First-principles data

With r2SCAN, we obtain for the point defect Mg_Zn in ilmenite-type zinc metasilicate (1 in every 14 substituted) a computed maximum gap around the Fermi energy of 4.813 eV and a computed energy separation between the highest filled and lowest empty states of 4.813 eV. Calculations on L12 Ni3Ge with HSE06 yield an average DOS within approximately ±0.4 eV of the Fermi level of 0.441 states/eV per atom. With r2SCAN, we obtain for the neutral point defect Ti_Sn in tetragonal MgTi2Sn in P4/mmm (32 atoms per supercell) an average outward breathing displacement of the defect's nearest neighbours of -0.067 Å and a maximum atomic displacement in the host lattice of 0.095 Å. With r²SCAN+D3(BJ)-ATM, we obtain for hexagonal Sr2Zn6Ga3 in P-62m (remark: doubtful: it includes the strain energy of another functional's geometry) a formation enthalpy of -0.30 eV atom⁻¹. With AM05, we obtain for the tetragonal Ti3Ni2(110) surface in P4/mmm (slab thickness = 4.2 Å) a workfunction of 3.38 eV. Calculations on tetragonal CuIn5 in I4/mcm with PBEsol yield a formation enthalpy of 0.04 eV atom⁻¹. Calculations on K substituting for Cs (next to 2 Cs and 8 I) in Cs3LaI6 in P42/m (1 in 12) with r²SCANh yield a computed maximum gap around the Fermi energy of 4.428 eV and a computed energy separation between the highest filled and lowest empty states of 4.428 eV. With BLYP, we obtain for the neutral point defect V_Sc (next to 12 Al, 1 Hf and 3 Sc) in monoclinic Sc3HfAl8 in Cm (36 atoms per supercell) an average DOS within approximately ±0.4 eV of the Fermi level of 0.519 states/eV per atom.